Within LDA, elpasolite AgBiBr6Cs2 is found to have an average electron effective mass of 0.27 m₀.
Within PBEsol, orthorhombic Ag2LaNi3 (Cmmm, no. 65) (remark: without LO-TO splitting) is found to have a maximum zone-center phonon frequency (no LO-TO splitting) of 283 cm⁻¹.
Within HSE06, tetragonal Br4Cs4FrH (I4/m, no. 87) (+1.5% axial strain in the [100] direction) is found to have a computed bandgap of 3.76 eV.
Within r²SCAN, rhombohedral ordered GaTe0.5Se0.5 (R-3m, no. 166) (+1.5% [11-20]/[1-100] shear strain) (remark: doubtful: the differences between the cells may be largely numerical noise or rounding) is found to have a direction-averaged Drude plasma frequency of 7.236 eV and a direction-averaged resistivity scaling figure of merit (ρ_0λ) of 10.50 10⁻¹⁶ Ω m².
Within PET-MAD-S 1.6 (machine-learned potential), M'-O4TaY (+4.5% [010]/[100] shear strain) is found to have a min. optical phonon freq. at Γ (imag. as negative) of 114.3 cm⁻¹.
Within PBEsol, Mg3Cd3Se5Te (P3m1) (-2.4% uniaxial strain along [0001], other dimensions held) is found to have a min. optical phonon freq. at Γ (imag. as negative) of 19.82 cm⁻¹.
Within LDA, orthorhombic Ag3Cd2 (Immm, no. 71) is found to have a cell volume per atom of 17.2 Å³/atom.
Within r²SCAN, rhombohedral CuSr (R-3m, no. 166) (-1% axial strain in the [0001] direction) is found to have an a of 4.294 Å, a unit-cell edge length c of 23.23 Å, a crystal density of 4.060 g/cm3, an average nearest-neighbour interatomic distance of 2.830 Å, a smallest first-neighbour distance of strontium of 3.180 Å and a distance from Sr to its farthest first-shell neighbor of 3.187 Å.